DFT results

Crystal  Space group  Functional  Remark  Magnetization M [Bohr magnetons per atom]
LiSb<sub>4</sub>Te<sub>7</sub>  P3m1  r²SCAN+rVV10  -  0.00
TaNbSe  P4/nmm  vdW-DF-cx  -  0.00
ZrCu4Ag  F-43m  PBEsol  -  0.00
SrHo<sub>2</sub>PdO<sub>5</sub>  P4/mbm  r2SCAN  4f moments left out  0.00